[TaO(C7H4O3)(OH)2(H2O)]- (solvent: water), octahedral, singlet, ligand bound by 1 carboxyl O and 1 phenolic O; ligand, in any protonation state: salicylate by B3LYP-D4/C-PCM with 12 explicit outer waters → average of the Ta–O(Ar) bond lengths 2.016 Å, average bond distance between Ta and the carboxyl O of the ligand 2.093 Å, Ta–oxo bond length (avg.) 1.792 Å, average Ta–OH bond length 1.980 Å, mean Ta–O(aqua) distance 2.364 Å, number of hydrogen bonds donated to outer-sphere water molecules 4
boron nitride (BN) (space group F-43m, No. 216), Co incorporated on the B sublattice, net spin 2 μB at charge 0 and 3 μB at charge -1 by r2SCAN meta-GGA (remark: such values missed their lab check) → photoluminescence linewidth at 0 K for recombination of a conduction-band electron with the defect in charge state 0 0.56 eV, emission linewidth at 0 K for hole capture by the -1 charge state 0.52 eV
CuAl2 (space group I4/mcm), randomly placed Sb atoms on Al sites, 2.9 per 100 lattice sites, or 4% of the Al sites by GGA-PBEsol → g(EF), electronic density of states per atom at the Fermi level 0.32 states/(eV atom)
In2O3 (space group Ia-3), bixbyite-type structure, in shear on (011) along [100], other stresses relaxed by r2SCAN meta-GGA → ε⊥ (normal to the slip plane) at shear strain γ = 21% 0.9 %, ε⊥ (normal to the slip plane) at shear strain γ = 22.8% 1.3 %, ε⊥ (normal to the slip plane) at shear strain γ = 24.5% 2.1 %, ε⊥ (normal to the slip plane) at shear strain γ = 28% 4.5 %
α-cristobalite SiO2(101) with a single-silanol density of 4.9 nm⁻², band of the symmetric C-H stretch of CH2 bonded to two C (mixed with the C-H stretch of CH bonded to two C and Ir; the higher in wavenumber of 2 such; 2 modes per cell) at the reacting site after the step O-H* + Ir(EtCp)(cod) → O-Ir(cod)* + EtCpH (cod = 1,5-cyclooctadiene), 1.6 nm² cell by GGA-PBEsol (remark: not checked against measurements; another conformer than in r2SCAN+rVV10; the product may have lower forms) → per-cell infrared absorption intensity for light polarized normal to the surface 40 km/mol
monolayer penta-PdSe2 (free-standing) containing Sb_Se by HSE06 hybrid DFT (remark: a hybrid suits the metal reservoir poorly; a lower bound, as the guest's own compounds aren't counted; not checked against measurements) → neutral defect formation energy under Se-rich conditions, with μ_Sb referenced to solid Sb 0.91 eV, neutral defect formation energy under Pd-rich conditions, with μ_Sb referenced to solid Sb 0.26 eV
single Ir adatom at an Ta-substituted B-type step of Ir(111), with every second edge atom replaced by Ta by transition-state theory on r2SCAN+rVV10 (remark: this method missed its lab check on barriers; the added element's arrangement is assumed) → terrace hopping rate per path at 25 °C 67000 s⁻¹, terrace hopping rate per path at 100 °C 2.2e+06 s⁻¹
4H-silicon carbide (space group P63mc, No. 186), C self-interstitial neighboring Sc incorporated on the Si sublattice, 4H polytype, charge 0, Cs symmetry, local vibrational mode: the only one, mainly a stretch of C-C by HSE06 at r2SCAN's lattice → harmonic vibrational frequency 1724 cm⁻¹
titanium disilicide (TiSi2) (space group Fddd, No. 70), randomly placed V atoms on Ti sites, 2.9 per 100 lattice sites, or 9% of the Ti sites by GGA-PBEsol → RMS atomic displacement from lattice sites 0.02 Å, largest eigenvalue of the strain tensor relative to the volume-matched perfect crystal, in any cell, accurate to within 2 points 0.1 %
polar Pca2₁ phase of Hf0.5Zr0.5O2 with 6.25 cat.% Sc and H on 3.12% of anion sites, stress-free, one quasi-random Hf15Zr15Sc2O62H2 cell, uniform polarization reversal with the polar and spacer layers swapping roles by r2SCAN meta-GGA (remark: not checked against measurements; another path to the same state is lower) → energy barrier to polarisation reversal, ΔEb 79.5 meV per formula unit
polar orthorhombic (Pca21) Hf0.5Zr0.5O2 with Sc on 6.25% of the cation sites and W on 3.12% of the cation sites, stress-free, one quasi-random Zr15Hf14Sc2WO64 cell, uniform polarization reversal through the tetragonal structure by r2SCAN meta-GGA (remark: the same calculation in r2SCAN+rVV10 missed its lab check; real films switch at far lower fields) → intrinsic switching field from the maximum slope of the energy path, forward 12.1 MV/cm, ideal coercive field from the steepest point of the switching energy profile, backward 12.2 MV/cm
Mo replacing Co at the coincidence interface between the Si-terminated (111) face of CoSi2 and a graphene bilayer, one solute atom per 1.10 nm², matched at 3:7 surface cells, rotated by 10.9°, graphene strained by 0.1% and 0.1% by r2SCAN+rVV10 (remark: the same calculation in r2SCAN missed its lab check; an idealized interface, with no sites tried inside the graphene; a lower, rearranged form isn't counted) → ΔW_sep per solute atom (Rice-Wang), solute on the CoSi2 fracture surface, negative for embrittlement -0.03 eV, ΔW_sep/A, solute on the CoSi2 fracture surface 0.00 J/m2
amorphous In-Ga-Zn oxide (In:Ga:Zn = 1:4:1), Ga atom (with a share of the trapped electrons; neighbours O at 1.83, 1.86 and 1.96 Å; nearest metal In at 2.62 Å; 3.91 Å from the defect) at interstitial H (charge -1; as a hydroxyl; nearest metals Zn at 2.4 Å, Ga at 2.4 Å, Ga at 2.4 Å, Ga at 2.5 Å and Ga at 2.7 Å) by HSE06 ΔSCF on r2SCAN geometries (remark: not checked against measurements; a learned potential made the glass; metals trap two of the electrons, and in HSE06 such forms are almost never as stable as charge +1; includes a lasting rearrangement of the glass; without the cell's charged background, about 0.2 eV higher per unit of positive charge) → core-electron binding energy shift ΔCEBE of Ga 2p from the Ga mean in the defect-free film -0.73 eV
tetragonal (P4mm) BaTiO3(001) sandwiched between short-circuited Pt(001) electrodes, 17 cation planes thick, ending in BaO, fcc Pt strained to fit the film, abrupt single-domain model, with Ca in place of all the outermost cations at its top interface, polarized away from the top interface by RPBE on r2SCAN+rVV10 geometries (remark: the same calculation in HSE06 missed its lab check) → electron SBH at the interface on the tail side of the polarization vector 0.80 eV, EC − EF at the interface that the polarisation points towards 0.98 eV, hole Schottky barrier height with polarization pointing away from the interface 1.11 eV, EF − EV at the interface that the polarisation points towards 0.94 eV
V_O in amorphous In-Mg-Zn-O (In:Mg:Zn = 3:1:2 at. ratio) by r2SCAN meta-GGA (remark: a learned potential made the glass; probably too shallow; leaves out levels buried in the valence band; some of its traps are shallow in r2SCAN, and may ionise in a larger cell) → σ(occupied KS defect level) over sites, q = 0 0.26 eV
carbon substituted for silicon near the interface of Al2O3 with the (0001) face of 4H-SiC, 1.0 Å into the 4H-SiC from interface 1, the Si face, (0001), of 4H-SiC against Al2O3, at a site bonded to 3 C + 1 O by HSE06 hybrid DFT (remark: one site in one model; one charge is only metastable; includes a wider rearrangement of the stack; this method missed its lab check; includes rebonding) → fixed-geometry -1 → 0 level above the valence-band edge of 4H-SiC 1.88 eV, reorganization energy in the final charge state, q = -1 → 0 1.78 eV, ΔQ = (Σ mi ΔR_i²)^½ between charge states 0 and -1 4.8 amu^½ Å